{"compound": "Mo(110)/monoclinic HfO2(010)/Mo(110) stack", "system": "Mo atom (bonded to 1 N at 2.08 Å and 9 Mo at 2.60 to 3.19 Å; bonded to the added N; in the electrode's outer plane) at N on O's site (1.4 Å outside the electrode's outer plane) in a stack", "method": "PBEsol ΔSCF on r2SCAN geometries", "remark": "atoms' shifts narrowly missed their lab check; one small model of the interface", "XPS binding-energy shift of Mo 3d from the same atom's defect-free value [eV]": -0.11, "initial-state component of the Mo 3d CLS vs. the same atom in the defect-free cell [eV]": -0.18, "final-state term of ΔE_B(Mo 3d) relative to the same atom in the defect-free model [eV]": 0.07}
{"compound": "amorphous HfO2 on monolayer MoS2", "system": "Mo atom (bonded to 5 S at 2.38 to 2.40 Å and 1 Cl at 2.47 Å; bonded to the added Cl; 3.1 Å into the monolayer MoS2 from the interface) at Cl on S's site with added H (charge +1; spin moment 1 μB; 0.6 Å into the monolayer MoS2 from the interface) in a stack", "method": "HSE06 ΔSCF on HSE06+D3(BJ) geometries", "remark": "atoms' shifts narrowly missed their lab check; one small model of the interface; the mean of any spin-split line", "Mo 3d core-level shift from the average line within undefected single-layer MoS2 [eV]": 0.08}